Simulation summary

Compound	Case	Functional	Remark	Result
gas-phase silylation MoH2Cp2 + SiHCl3 → MoH(SiCl3)Cp2 + H2	-	transition-state theory with Eckart tunneling on r2SCAN-D4//ωB97X-D3(BJ)	not checked against measurements; part of the path wasn't followed, so the barrier may be higher	log10 k at 100 °C (high-pressure limit, k in cm³ molecule⁻¹ s⁻¹) -34.9; log10 k at 200 °C (high-pressure limit, k in cm³ molecule⁻¹ s⁻¹) -30.5; log10 k at 300 °C (high-pressure limit, k in cm³ molecule⁻¹ s⁻¹) -27.5; log10 k at 400 °C (high-pressure limit, k in cm³ molecule⁻¹ s⁻¹) -25.4
an N dangling bond (backed by three Al) with added F near the interface of Al2O3 on Al0.25Ga0.75N(0001)	1.3 Å into the Al0.25Ga0.75N from interface 2, the N face, (000-1), of Al0.25Ga0.75N against Al2O3	HSE06	one site in one model; the site was built around H, so may be tight; a lower structure may be missing; the passivant doesn't stay bonded at the defect; the defect moves or rebonds away from this site; not checked against measurements	passivation energy referenced to molecular F$_2$ (negative = exothermic, E$_F$ at mid-gap of Al$_{0.25}$Ga$_{0.75}$N) -1.57 eV; passivation reaction energy (negative if exothermic) from HF, releasing 1/2 H$_2$, Fermi level at mid-gap of Al$_{0.25}$Ga$_{0.75}$N 1.33 eV